First-principles data

orthorhombic HgCd₂SSe₂(010) (space group Cmc2₁) (d_slab = 11.0 Å) was studied in sX-LDA (remark: doubtful: it includes the strain energy of another functional's geometry), where its surface energy σ equals 0.36 J/m2. Within hybrid DFT (HSE06), tetragonal InNb₈(100) (space group I4/mmm) (d_slab = 19.7 Å) (remark: doubtful: it includes the strain energy of another functional's geometry) is found to have a surface energy σ of 2.64 J/m2. Within PET-OMat-S (machine-learned potential), tetragonal Cu₅Ni₄(100) (space group I4/mmm) (d_slab = 11.2 Å) is found to have a surface energy σ of 2.00 J/m2. tetragonal NbTaSc₂Ge₂(001) (space group P4̄m2) (d_slab = 22.1 Å) was studied in vdW-DF-C09 (remark: doubtful: it includes the strain energy of another functional's geometry), where its surface energy σ equals 1.37 J/m2. Within PET-OMat-S (machine-learned potential), orthorhombic Pd₃Se(100) (space group Cmcm) (d_slab = 7.7 Å) is found to have a surface energy σ of 1.16 J/m2. Within hybrid DFT (HSE06), monoclinic Ga₃La(100) (space group C2/m) (d_slab = 10.9 Å) (remark: doubtful: it includes the strain energy of another functional's geometry) is found to have a surface energy σ of 0.91 J/m2. Within r2SCAN+D3(BJ), tetragonal TlNaO₂(001) (space group I4₁/amd) (d_slab = 9.4 Å) is found to have a surface energy σ of 1.18 J/m2. Within DFT (r2SCAN), tetragonal Al₂GaV₅(100) (space group I4/mmm) (d_slab = 5.5 Å) is found to have a surface energy σ of 2.16 J/m2. orthorhombic Co₇Rh₃(110) (space group Amm2) (d_slab = 5.8 Å) was studied in hybrid DFT (HSE06) (remark: doubtful: it includes the strain energy of another functional's geometry), where its surface energy σ equals 1.60 J/m2. rhombohedral Bi₂SnHg(112̄0) (space group R3̄m) (d_slab = 4.4 Å) was studied in PET-OMat-S (machine-learned potential), where its surface energy σ equals 0.18 J/m2. tetragonal CuNiZr₄(101) (space group P4/mcc) (d_slab = 4.0 Å) was studied in EAM (force field), where its surface energy σ equals 1.95 J/m2. The (001) surface of Co8Au (space group I4/mmm) (3.5 Å film) was studied in hybrid DFT (HSE06) (remark: doubtful: it includes the strain energy of another functional's geometry), where its surface energy σ equals 1.56 J/m2. Within MACE-MPA-0 (machine-learned potential), tetragonal InTi₃(100) (space group I4/mmm) (d_slab = 8.0 Å) is found to have a surface energy σ of 1.58 J/m2. The (110) surface of ZrTa2Nb3 (space group P4/mmm) (4.7 Å film) was studied in AM05 (remark: doubtful: it includes the strain energy of another functional's geometry), where its surface energy σ equals 2.33 J/m2. Within PET-OMat-S (machine-learned potential), monoclinic FeY₂C₂(010) (space group C2/m) (d_slab = 10.0 Å) is found to have a surface energy σ of 1.02 J/m2. The (100) surface of rammelsbergite (NiAs2) (space group Pnnm) (11.8 Å film) was studied in r2SCAN+rVV10 (remark: doubtful: it includes the strain energy of another functional's geometry), where its surface energy σ equals 1.56 J/m2.